Computed values

compound & symmetry & method & computed electronic band gap [eV] & expt. \\
\hline
rhombohedral Al2In3As3Sb2 & No. 160 & HISS & 0.50 & - \\
orthorhombic vanadia (V2O5) & No. 43 & HSE06 hybrid DFT & 4.37 & V2O5 (Pmmn): band gap 2.1 eV \\